Crystal  Symmetry  Case  Theory  Remark  Result
zinc blende SiGe  -  complex formed by a Si vacancy defect and a Sn-for-Ge substitution (Vac_Si–Sn_Ge), ordered alloy, charge state 0, S = 1, approximate C3v symmetry  hybrid DFT (HSE06)  the ground state is unsure; probably depends on the cell's size  total spin-up minus spin-down population of the Ge atoms 1.25 electrons; total spin-up minus spin-down population of the Si atoms 0.76 electrons; total spin-up minus spin-down population of the Sn atoms -0.02 electrons
alpha-quartz SiO2  -  complex formed by a Mg-for-Si substitution and a Ge-for-Si substitution (Mg_Si–Ge_Si), q = -1, S = 1/2, approximately C1 symmetry  PBEsol on HSE06 geometries  HSE06, which gave the structure, may spread the hole too far  total spin-up minus spin-down population of the Ge atoms 0.00 electrons; total spin-up minus spin-down population of the Mg atoms -0.01 electrons; total spin-up minus spin-down population of the O atoms 1.00 electrons; total spin-up minus spin-down population of the Si atoms 0.00 electrons
Ge  -  Mn at an interstitial site (Mn_i), q = +1, S = 2, approximately C3v symmetry, experimental lattice  DD-PBE0 on HSE06 geometries  -  total spin-up minus spin-down population of the Ge atoms 0.32 electrons; total spin-up minus spin-down population of the Mn atoms 3.68 electrons
cubic Y2O3  Ia-3  Ge on Y's site next to N on O's site, charge +1, spin 1/2, on the Y site with 6 O at a mean 2.28 Å, about C1 symmetry  DD-PBE0 on HSE06 geometries  -  total spin-up minus spin-down population of the Ge atoms -0.01 electrons; total spin-up minus spin-down population of the N atoms 0.87 electrons; total spin-up minus spin-down population of the O atoms 0.13 electrons; total spin-up minus spin-down population of the Y atoms 0.01 electrons